Simulation summary

We ran r²SCAN+rVV10//rev-vdW-DF2 on *HCN → *CH + *N on the Co/Si-terminated CoSi2(110) facet (remark: not checked against measurements) and found that its ΔE_rxn (species adsorbed separately) is -0.38 eV.